{"formula": "PdGa5", "sg": "I4/mcm", "case": "In substituting for Pd, 1 in 4", "xc": "rSCAN", "remark": "doubtful", "density of states within about 0.4 eV of the Fermi level [states/eV per atom]": 0.278}
{"formula": "SnSb2Se2Te2", "sg": "R3m", "case": "two-dimensional structure, 2 monolayers", "xc": "SCAN", "computed band gap [eV]": 0.00}